Calculations on MnCoPdNi (Pmmm) (-2% biaxial strain in the (100) plane) with PBE yield a maximum first-shell Mn–neighbour separation r_max of 2.626 Å and an out-of-plane strain ε⊥ for the (100) orientation of 2.667 %.

Calculations on MnCo2Ni (Pmma) (+1% uniaxial strain along [010]) with PBE yield a maximum first-shell Mn–neighbour separation r_max of 2.526 Å and an average lateral strain of -0.245 %.